Simulation summary

compound; space group; system; theory; remark; result
amorphous SiO2 with 4.1 OH per nm²; -; band of the symmetric C-H stretch of CH3 bonded to Si (2 modes per cell) at the reacting site after the step O-H* + SiMe3(OMe) → O-SiMe2(OMe)* + CH4, 1.5 nm² cell; r2SCAN+rVV10; "one small patch, and a learned potential made the glass; the product may have lower forms"; "average interatomic distance in the bonds that stretch 1.094 Å; Cartesian interatomic force constant along the bond 30.2 eV/Å²"
unmodified HfO₂(001) in the monoclinic phase; -; ordered monolayer of the phosphonic acid C6H6F9O3P (R-PO(OH)2 → RPO3H* + H*, R = 1H,1H,2H,2H-perfluorohexyl, H* on a surface anion), coverage 1.9 molecules nm⁻², 1 per surface cell; optB88-vdW on rev-vdW-DF2 geometries; "this kind of calculation missed its lab check; such changes were mostly too negative; the surface may rebuild to a lower form; protons moved, so the layer isn't quite the equation's product; includes a rearrangement of the surface"; vacuum level shift ΔE_vac on coating, excluding band bending -1.04 eV
Al(C₂H₅)₃* → Al(C₂H₅)₂* + C₂H₅* on Cl-precovered (6.9 nm⁻²) Al/Sc-terminated Al₃Sc(111); -; surface cell area 1.16 nm²; harmonic transition-state theory on rev-vdW-DF2; "this method missed its lab check on clean surfaces' barriers; the layer rearranges into a higher form than its reference, and a lower one may exist; any barrier to entering the layer is left out; may be too fast, as any rise to the separated fragments isn't counted"; log10 of the unblocked reaction probability per gas-surface encounter at 300 °C (no blocking by the layer) -4.9
AlNi; Pm3̄m; rhenium diffusion by exchange with a vacancy, substituting for Al, as a complex with a vacant Al site; DFT (r2SCAN); -; "Bader charge on Re at the saddle point -2.64 e; magnetic moment of Re at the transition state 0 Bohr magnetons; defect relaxation volume in the saddle-point configuration 2.6 Å^3; shortest Re–Al separation in the transition-state geometry 2.43 Å; shortest Re–Ni separation in the transition-state geometry 2.45 Å"